DFT-r2SCAN gives rhombohedral EuCu4As2 (space group R-3m, #166) a 5d-projected electron count per Eu site in the occupied bands of 1.9, a 4f-projected electron count per Eu site in the occupied bands of 6.8, a europium 4f band centre (filled states only, Fermi level at zero) of -0.35 eV, a 3d-projected electron count per Cu site in the occupied bands of 9.8, a copper 3d band centre (filled states only, Fermi level at zero) of -3.21 eV and a 4s-projected electron count per As site in the occupied bands of 1.5. DFT-r2SCAN gives Al<sub>2</sub>AgLi<sub>2</sub> (space group R-3m) a (ρλ)_max (worst transport axis) of 18.2 ×10⁻¹⁶ Ω m². DFT-r2SCAN predicts that IrCoMnV (space group Pmmm) has a site-projected magnetic moment of V of 0.46 Bohr magnetons, a site-projected magnetic moment of Mn of 3.53 Bohr magnetons, a site-projected magnetic moment of Co of 1.68 Bohr magnetons and a site-projected magnetic moment of Ir of 0.24 Bohr magnetons. DFT-HSE06 predicts that C11H13ClN2O2 (space group P21) has a theoretical energy gap of 4.17 eV. DFT-r2SCAN predicts that Ga<sub>2</sub>AgBaSi (space group Imm2) has a Fermi-level DOS projected onto Ba 5d orbitals (per eV per Ba atom) of 0.32, a Fermi-level DOS projected onto Ag 4d orbitals (per eV per Ag atom) of 0.063, a Fermi-level DOS projected onto Ga 4s orbitals (per eV per Ga atom) of 0.044, a Fermi-level DOS projected onto Ga 4p orbitals (per eV per Ga atom) of 0.28 and a Fermi-level DOS projected onto Si 3p orbitals (per eV per Si atom) of 0.28. r2SCAN+U gives VMnP<sub>2</sub>O<sub>7</sub> (space group C2) a 3d-projected electron count per Mn site in the occupied bands of 5.2, a band center ε_3d − E<sub>VBM</sub> of occupied Mn states of -4.10 eV, a 3d-projected electron count per V site in the occupied bands of 3.4, a band center ε_3d − E<sub>VBM</sub> of occupied V states of -0.80 eV, a 3p-projected electron count per P site in the occupied bands of 0.9 and a band center ε_3p − E<sub>VBM</sub> of occupied P states of -8.13 eV. r2SCAN+U gives Fe<sub>2</sub>LaPbO<sub>6</sub> (space group Imm2) a 4f-projected electron count per La site in the occupied bands of 0.2, a lanthanum 4f band centre (filled states only, Fermi level at zero) of -2.65 eV, a 3d-projected electron count per Fe site in the occupied bands of 5.6, an iron 3d band centre (filled states only, Fermi level at zero) of -6.42 eV, a 2p-projected electron count per O site in the occupied bands of 5.0 and an oxygen 2p band centre (filled states only, Fermi level at zero) of -3.08 eV. DFT-r2SCAN gives Ru<sub>2</sub>Sr<sub>2</sub>GeSi (space group P4mm) a shortest Ru–Si bond length of 2.40 angstrom, a shortest Ru–Ge bond length of 2.48 angstrom and a shortest Sr–Ru bond length of 3.15 angstrom.